First-principles data

## trigonal SrCa2As2 (strontium calcium arsenide) (P-3m1), (0001)-plane biaxial strain: +2.4%, cell clamped out of plane
mBEEF results
calculated band gap: 2.06 eV

## monoclinic Al2As6Ga2In3Sb (Cm)
GW (G₀W₀@r2SCAN) results
calculated band gap: 0.93 eV